Computed values

HSE06 + Boltzmann transport with a constant mean free path run on Lu₇Pd₂Te₂ (#44), r2SCAN-optimized geometry with lattice parameters a < c < b (remark: the same calculation in r2SCAN missed its lab check; so anisotropic that a polycrystal's value can lie far from the mean) finished: apparent carrier density 1/(e·abs(⟨RH⟩)) at 295 K = 1.84 ×10²² cm⁻³, Hall mobility per nanometre of carrier mean free path (T = 295 K) = 1.18 cm²/Vs
B3LYP-D4/C-PCM run on intermediate in the aqueous cleavage of the Ti-N bond of Ti(OOH)(OH)2-NHTi(OH)3 (a cluster model of titanium nitride in peroxide) by F⁻, 3 further explicit waters, etchant at 1 mol/L, a path on which the metal first binds the new group; at this point: with the bond whole and a new group other than water on the metal finished: angle θ between the newly formed bond and the bond to the leaving group (LG) = 96 degrees
HSE run on sphalerite-type cadmium(II) telluride, tellurium self-interstitial, total spin moment of 1 μB in the +1 charge state and 0 μB in the 0 charge state finished: mass-weighted displacement ΔQ between charge states +1 and 0 = 9.19 amu^½ Å, maximum displacement of any atom between the q = +1 and q = 0 geometries = 0.31 Å
GGA-PBEsol run on Hf₀.₂₅Zr₀.₇₅O₂:Ga (Pca2₁, 6.25% cation-site substitution, 1.56% of O sites vacant for charge balance), unstressed, one Zr₂₃Hf₇Ga₂O₆₃ SQS, uniform polarization inversion, SA-type oxygen displacement across the cation planes, Pbcm structure on the path (remark: the same calculation in r2SCAN+rVV10 missed its lab check; real films switch at far lower fields) finished: forward-switching intrinsic Ec, from the steepest gradient of the energy–polarization path = 15.5 MV/cm, backward intrinsic coercive field (maximum-slope estimate from the switching path) = 13.9 MV/cm
r²SCAN run on amorphous InZnO_x (In/Zn = 1/5), Zn atom (bonded to 3 O and 1 H; to 3 O without the defect; 1.64 Å from the defect) at interstitial H (charge -1; as H on metal; nearest metals Zn at 1.6 Å, Zn at 1.6 Å, Zn at 2.6 Å, Zn at 2.7 Å and Zn at 2.9 Å) (remark: such values missed their lab check; a learned potential made the glass; the structure isn't a minimum in HSE06; usually not the lowest form at this charge; includes a lasting rearrangement of the glass; the sign means little, as η is near 1) finished: zinc-67 quadrupolar coupling C_Q = -11.5 MHz, asymmetry parameter η of the electric field gradient tensor = 0.93
HSE06 ΔSCF on r2SCAN+rVV10 geometries run on ZnO(0001) (wurtzite, hydroxylated, 5.6 bridging OH/nm²), surface O atom (bonded to 3 Zn, and to In of the adsorbate; 0.1 Å below the adsorbate-free surface's top heavy atom) beside the adsorbed product of the step O-H* + InEt3 → O-InEt2* + C2H6, coverage 0.92 × 10¹⁴ cm⁻² (remark: its lab check passed, but had no case like this; the slab has an unscreened polarization field; the slab's own field lowers the top's lines by roughly 0.2 eV against the substrate's; the product may have lower forms) finished: binding energy Eb of the oxygen 1s level with respect to the vacuum level of the surface without adsorbates (calibrated to one measured line) = 532.26 eV, O 1s binding energy shift relative to the substrate peak = -0.85 eV
r2SCAN+rVV10 run on (111) facet of In₂O₃ in the bixbyite structure, hydroxylated to 3.4 bridging OH per nm², surface O atom (bonded to 3 In, and to Ga of the adsorbate; 0.4 Å below the adsorbate-free surface's top heavy atom) beside the adsorbed product of the step O-GaMe2* + H2O → O-GaMe(OH)* + CH4 (earlier: GaMe3 binds at O-H and loses Me as CH4), coverage 0.56 × 10¹⁴ cm⁻² (remark: the product may have lower forms) finished: minimum O–In bond length = 2.17 Å, O-In bond length (max) = 2.35 Å, length of the O-Ga bond to the adsorbed species = 1.87 Å
RPBE on rescaled r2SCAN geometries run on TiAl (P4/mmm), free-standing 3.01 nm thick (111) film, indices of the four-atom cell, 13 atomic layers, 300 K, current along [1-10] (remark: not checked against measurements; functionals differ widely on its moments) finished: width-normalized ballistic conductance at ΔEF = -0.2 eV = 23.2 G₀/nm, width-normalized ballistic conductance at ΔEF = -0.1 eV = 22.6 G₀/nm, width-normalized ballistic conductance at ΔEF = +0.1 eV = 20.5 G₀/nm, width-normalized ballistic conductance at ΔEF = +0.2 eV = 20.2 G₀/nm
harmonic transition-state theory on rev-vdW-DF2 run on SiBrI* → SiI* + Br* on Si-terminated HfSi(210) (b < c < a) (remark: this method missed its lab check on barriers) finished: log10 of the forward rate constant in s⁻¹ at 200 °C = 11.5, log10 of the forward rate constant in s⁻¹ at 300 °C = 11.7, log10 of the forward rate constant in s⁻¹ at 400 °C = 11.9, log10 of the reverse reaction rate per site in s⁻¹ at unit coverages and 300 °C = 10.2
HSE06 on r2SCAN geometries run on amorphous GaZnO_x (Ga/Zn = 1/1), Zn atom (bonded to 4 O; 2.92 Å from the defect) at interstitial H (charge -1; as H on metal; nearest metals Ga at 1.5 Å, Zn at 2.8 Å, Zn at 2.9 Å, Ga at 3.1 Å and Ga at 3.2 Å) (remark: such values missed their lab check; a learned potential made the glass; usually not the lowest form at this charge) finished: zinc-67 quadrupolar coupling C_Q = -21.9 MHz
PBE0-D3(BJ)//ωB97X-D3(BJ) run on the gas-phase oxidative addition PtCl2(CO)2 + H2S → PtH(SH)Cl2(CO)2 (remark: the same calculation in ωB97M-V missed its lab check on activation energies) finished: H(TS) − H(separated reactants) at 298 K on the singlet (S = 0) surface = 147.8 kJ mol⁻¹
RPBE run on Mn diffusion along the coincidence interface of Cu(001) with TiN(001), coincidence-site match of 13:9 surface cells, θ = 33.7°, TiN strain 1.5%, 1.5% (remark: the same calculation in r2SCAN missed its lab check; an idealized interface) finished: energy of substitutional Mn above the most favourable Mn configuration there = 0.00 eV, energy difference between the substitutional Mn–vacancy pair on Cu sites and the most stable state of Mn there = 0.32 eV, energy of the Mn interstitial/interstitialcy relative to the lowest-energy Mn configuration there = 0.32 eV
r²SCAN run on amorphous In-Zn oxide (In:Zn = 1:3), Zn atom (bonded to 4 O; 2.71 Å from the defect) at an O vacancy holding two H (charge +2; as one H on metal and a hydroxyl; the missing O was bonded to 4 Zn; nearest metals Zn at 1.9 Å, Zn at 1.9 Å, Zn at 2.1 Å, Zn at 3.2 Å and Zn at 3.4 Å) (remark: such values missed their lab check; a learned potential made the glass; the sign means little, as η is near 1) finished: zinc-67 quadrupolar coupling C_Q = -18.9 MHz, asymmetry parameter η of the electric field gradient tensor = 0.91
harmonic transition-state theory on optB88-vdW//rev-vdW-DF2 run on reaction CN* → C* + N* on Ru/Si-terminated CsCl-type RuSi(110) precovered with 14.4 Si per nm², periodic surface cell of 0.97 square nanometres (remark: the same calculation in rev-vdW-DF2 missed its lab check on clean surfaces' barriers; the surface itself rearranges; only an estimate, as no saddle converged) finished: log10 of the reverse reaction rate per site in s⁻¹ at unit coverages and 300 °C = -13.0
TASK on r2SCAN geometries run on GaAlAs2 (P-4m2) with C on 6.25% of the Ga sites (6.8×10²⁰ cm⁻³), ordered alloy, periodic array of neutral dopants, at the undoped r2SCAN lattice, no spin-orbit coupling (remark: not checked against measurements) finished: computed center of gravity of the majority-spin in-gap impurity band relative to the valence-band maximum = 1.28 eV, computed lowest energy of the dopant-induced majority-spin band in the gap, referenced to the top of the valence band = 0.82 eV, computed energy from the top of the valence band to the top of the majority-spin impurity band within the bandgap = 1.41 eV, fractional occupancy f of the majority-spin impurity band within the gap = 88 %, percentage carbon character of the dopant-induced in-gap band in the majority spin channel = 22 %, weight of the majority-spin in-gap impurity band on the neighbors of C = 39 %
rev-vdW-DF2//r2SCAN+rVV10 run on (0001) surface of β-Si₃N₄ terminated by OH (6.0 nm⁻²) and NH (6.0 nm⁻²), etch step (*N)2SiF2 + HF(g) + H2O(g) → (*N)SiF3 + *NH + H2O(g) (HF breaking the Si-N back bond, with H2O as the proton's relay; once the site has reacted with 1 HF; the site also has a dative bond to *NH2), lateral cell size: 1.50 nm² (remark: not checked against measurements; other bonds change too; the surface is metastable, as it has a lower form) finished: energy of the separated products relative to the separated reactants for the best site found = -1.61 eV
binary-encounter-Bethe (BEB) theory on Hartree-Fock orbitals with an ωB97M-V threshold run on gaseous Zr(OMe)3(OSiMe3), name: trimethoxo(trimethylsiloxo)zirconium (remark: not checked against measurements) finished: total ionization cross section at an incident electron energy of 10 eV = 0.0778 Å², total ionization cross section at an incident electron energy of 12 eV = 0.686 Å², total ionization cross section at an incident electron energy of 15 eV = 2.89 Å², total ionization cross section at an incident electron energy of 20 eV = 9.06 Å², total ionization cross section at an incident electron energy of 30 eV = 18.7 Å², total ionization cross section at an incident electron energy of 50 eV = 27.2 Å²
ωB97X-D3(BJ) run on gas-phase oxidative addition Rh(acac) + Cl2 → Rh(acac)Cl2, acac: acetylacetonate finished: chlorine–chlorine distance for the ruptured bond in the reaction product = 3.25 Å, Cl–Cl Mayer bond order in the product (cleaved bond) = 0.03, Rh-Cl distance in the product (new bond) = 2.21 Å, MBO(Rh–Cl) for the new bond in the product = 1.08, q_Hirshfeld(Rh) in the product = 0.51 e
ωB97M-V/SMD//B3LYP-D4 run on the aqueous cleavage of the Si-O bond of SiF3-OSi(OH)3 (a cluster model of SiO2) by H2O2 (keeping its O-O bond), 3 further explicit waters, etchant at 1 mol/L, associative path (remark: this method missed its lab check) finished: Gibbs energy of the third reaction intermediate (adduct) minus the summed Gibbs energies of the individual reactants at 25 °C = 39.7 kJ mol⁻¹, Gibbs energy ΔG of the fourth TS (silicon–oxygen bond cleavage and hydrogen transfer) relative to the separate reactants at 25 °C = 56.1 kJ mol⁻¹, relative free energy of the product complex (PC) at 25 °C, with the sum of the isolated reactants set to zero = 49.1 kJ mol⁻¹
DD-r2SCAN run on HfZrO4 (Pc), Al on Hf's site next to Ti on Hf's site, an ordered alloy, in its lowest form at each charge (remark: the supercell may bias an open shell's anisotropy; not checked against measurements) finished: sensitivity of the defect formation energy to biaxial tensile strain in the (001) plane, charge state -2, electron chemical potential at the VBM = -13 meV/%, linear coefficient of E_f(ε) for uniaxial stress in the [100] direction, ε > 0 in tension, charge state -2, εF at the VBM = -10 meV/%
harmonic transition-state theory on r2SCAN+rVV10//rev-vdW-DF2 run on reaction Mo(C6H6)2* + O* → Mo(cyclo[CCHCHCHCHCH])(C6H6)* + OH* on Mo(321) precovered with 10.8 O per nm², periodic surface cell of 1.67 square nanometres (remark: the same calculation in rev-vdW-DF2 missed its lab check on clean surfaces' barriers; includes a transfer of charge that depends on the cell, and is probably overstated; an adsorbed state may be short-lived; it may split as it lands; the barrier may be too high, as the path starts above the reactants' lowest state; may be too fast, as any rise to the separated fragments isn't counted) finished: common logarithm of the rate constant of the forward reaction in s⁻¹ per site, at 200 °C and unit coverages = -11.3, common logarithm of the rate constant of the forward reaction in s⁻¹ per site, at 300 °C and unit coverages = -7.3, common logarithm of the rate constant of the forward reaction in s⁻¹ per site, at 400 °C and unit coverages = -4.5
HSE06 (relaxed in HSE06) run on H_i defect in amorphous In-Hf-Zn oxide, cation ratio In:Hf:Zn = 3:1:2, 145-atom model no. 5 (remark: a learned potential made the glass; the activation energy is too high, to judge by measurements on In-Ga-Zn oxides) finished: macroscopic migration barrier, highest saddle on the easiest long-range path minus deepest-site energy, q = +1 = 1.27 eV
transition-state theory on rev-vdW-DF2//r2SCAN+rVV10 run on H-terminated Si(100)-(2×1) with one H per dimer atom, reaction Si-H* + Zr(MeCp)2Me(OMe) → Si-Zr(MeCp)2(OMe)* + CH4 (ligand exchange on a hydrogen-ended surface), computational cell spanning 1.18 nm^2 (remark: not checked against measurements; crowded by its periodic images) finished: log_10 k(100 °C) for barrier crossing by the adsorbed reactant (k in s⁻¹) = -2.4, log_10 k(200 °C) for barrier crossing by the adsorbed reactant (k in s⁻¹) = 0.9, log_10 k(300 °C) for barrier crossing by the adsorbed reactant (k in s⁻¹) = 3.0, log_10 k(400 °C) for barrier crossing by the adsorbed reactant (k in s⁻¹) = 4.4
PBE0-D3(BJ)//ωB97X-D3(BJ) run on product complex for the gas-phase ligand-exchange reaction RhCl(PF₃)₂ + Al(C₂H₅)₃ → Rh(C₂H₅)(PF₃)₂ + Al(C₂H₅)₂Cl, calculated as a singlet (remark: not checked against measurements) finished: H_rel (298 K, separated reactants as zero) = -199.8 kJ mol⁻¹
r²SCAN run on iridium(IV) oxide (#136), bound B–vacancy pair, with the vacancy on the O site,, B coordinated to 3 O, host Ir in off-lattice positions finished: Bader charge on B = 2.22 e, volume of the B atom's Bader basin = 1.9 Å³
ωB97M-V/SMD//B3LYP-D4 run on the intermediate in the aqueous cleavage of the In-As bond of In(OH)2(H2O)-AsH2 (a cluster model of InAs) by water, 2 further explicit waters, in pure water, hydrolysis; at this point: with the bond whole and no new group other than water on the metal finished: In-As Wiberg bond order (bond to the leaving group) = 0.46, q_IAO(central In) = 1.48 e, IAO-derived partial atomic charge on the As being displaced = 0.28 e
r²SCAN run on osmium monosilicide (#221), freestanding 0.94-nm-diameter nanowire oriented along the [111] direction, 28-atom Os₁₄Si₁₄ repeat unit, axial transport at 300 K (remark: not checked against measurements) finished: ballistic conductance Gb = 6.52 G₀, area-normalized ballistic conductance = 0.723 ×10¹⁵ S/m², ballistic conductance per unit area normalised by its bulk value = 1.54, bulk-normalized conductivity (CRTA, same τ as bulk) = 0.494
DD-PBE0 on HSE06 geometries run on carbon (#227), boron-oxygen pair (B_C–O_C), charge -2, spin 1/2, about C1 symmetry, nucleus: C with 4 C at 1.47 to 1.55 Å, 1.47 Å from the atom with the most spin, the lower in isotropic coupling's size of 2 such finished: isotropic ¹³C hyperfine coupling constant = -22.9 MHz, axial component b of the carbon-13 hyperfine tensor (A∥ = a + 2b) = 0.98 MHz, N↑ − N↓ in the atom's Voronoi cell = -0.004 electrons
r2SCAN+rVV10 run on substrate-free HfO₂ film 6 cation layers thick, cut parallel to the (1̄11) plane of the monoclinic P21/c crystal, 2 H₂O per face per 44 Å² cell, with 2 Gd substituting Hf and 1 O vacancy in the same cell, dopants in the first cation layer (remark: not checked against measurements; sensitive to the arrangement of H; the k-mesh can miss a band edge; 4f levels left out) finished: ionisation energy I for the face near the dopant sites = 5.07 eV, ionization energy (IE) on the side opposite the dopants = 6.55 eV, electron affinity (EA) at the face closest to the dopants = 0.78 eV, electron affinity of the far surface = 2.26 eV, computed E_gap (counting any surface states) = 4.29 eV
HSE run on alpha-aluminum(III) oxide, ruthenium at an interstitial site, charge +1, spin 1/2, about Ci symmetry, nucleus: Al with 6 O at 1.81 to 2.13 Å and 1 Ru at 2.24 Å, 2.24 Å from the atom with the most spin, mean of 2 alike finished: ²⁷Al CQ = -7.38 MHz, ηQ = 0.04, N↑ − N↓ in the atom's Voronoi cell = -0.003 electrons, spin-up minus spin-down s occupation in the atom's PAW sphere = -0.002 electrons, p-projected spin magnetization within the atom's PAW sphere = -0.002 electrons, d contribution to the site's PAW-sphere spin magnetisation = -0.001 electrons
RPBE//r2SCAN+rVV10 run on β-ZrF₄ (1̄11) surface, reaction Zr(C2H5)2* + F* + Zn(C2H5)2(g) → Zr(C2H5)3* + ZnF(C2H5)(g) at a top Zr atom (originally bonded to 6 F), in-plane supercell area: 1.80 nm2 (remark: not checked against measurements) finished: energy change on ligand uptake = 1.30 eV
GGA-PBEsol run on Cu substituting for Si at the coincidence interface of tetragonal WSi2(110) with Ti-terminated TiN(111), one solute atom per 0.71 nm², matched at 4:9 surface cells, rotated by 0.2°, TiN strained by 1.2% and 0.4% (remark: the same calculation in r2SCAN missed its lab check; an idealized interface, with no sites tried inside the TiN; the conductor would break within itself first) finished: free-surface minus interface segregation energy per solute atom (Rice-Wang, negative = embrittling), with the solute on the WSi₂ fracture surface = -0.39 eV